{"compound": "TaNbC2", "space_group": "P-6m2", "system": "N substituting for C (next to 3 Nb and 2 Ta), 1 in 16", "method": "r²SCAN", "unit-cell parameter a [angstrom]": 3.692, "unit-cell edge length c [angstrom]": 4.422, "mean dopant-site bond length (CN = 5) [angstrom]": 2.161, "relative change in volume per atom [%]": -0.354}
{"compound": "rhombohedral Zr2Ti4NbN7", "space_group": "#166", "system": "O at the N position (site 2 of 4), 4.76% O", "method": "r²SCAN", "unit-cell parameter a [angstrom]": 3.087, "unit-cell edge length c [angstrom]": 53.07, "mean dopant-site bond length (CN = 6) [angstrom]": 2.270, "relative change in volume per atom [%]": 0.313}
{"compound": "monoclinic TaPtS2Se2", "space_group": "#8", "method": "r²SCAN+D3(BJ)", "unit-cell parameter a [angstrom]": 13.20, "length of lattice vector b [angstrom]": 3.506, "unit-cell edge length c [angstrom]": 5.992, "density [g/cm^3]": 7.995, "⟨dNN⟩ [angstrom]": 2.435, "lattice angle β of the conventional cell [deg]": 116.4}
{"compound": "BaSrPd2Ga2", "space_group": "P-3m1", "system": "Sn substituting for Ga, 1 in 8", "method": "r²SCAN", "unit-cell parameter a [angstrom]": 4.397, "unit-cell edge length c [angstrom]": 9.435, "mean dopant-site bond length (CN = 3) [angstrom]": 2.686, "relative change in volume per atom [%]": 1.859}
{"compound": "Be2CuGaTe4", "space_group": "I-42m", "system": "I substituting for Te, 1 in 16", "method": "r²SCAN", "unit-cell parameter a [angstrom]": 5.854, "unit-cell edge length c [angstrom]": 11.82, "mean dopant-site bond length (CN = 4) [angstrom]": 2.717, "relative change in volume per atom [%]": 1.451}
{"compound": "Hf4GaGeC2", "space_group": "P-6m2", "system": "Cl substituting for C, 1 in 8", "method": "r²SCAN", "unit-cell parameter a [angstrom]": 3.308, "unit-cell edge length c [angstrom]": 13.73, "mean dopant-site bond length (CN = 6) [angstrom]": 2.449, "relative change in volume per atom [%]": 1.587}
{"compound": "Sn2Ge6Se3Te5", "space_group": "Pm", "method": "r²SCAN", "unit-cell parameter a [angstrom]": 4.453, "length of lattice vector b [angstrom]": 4.146, "unit-cell edge length c [angstrom]": 24.45, "lattice angle β of the conventional cell [deg]": 94.89}
{"compound": "trigonal Pt3NiAl5", "space_group": "#156", "system": "Pb at the Al position (site 4 of 5), 1 in 20", "method": "PBEsol", "unit-cell parameter a [angstrom]": 4.176, "unit-cell edge length c [angstrom]": 10.07, "mean dopant-site bond length (CN = 10) [angstrom]": 2.859, "relative change in volume per atom [%]": 1.751}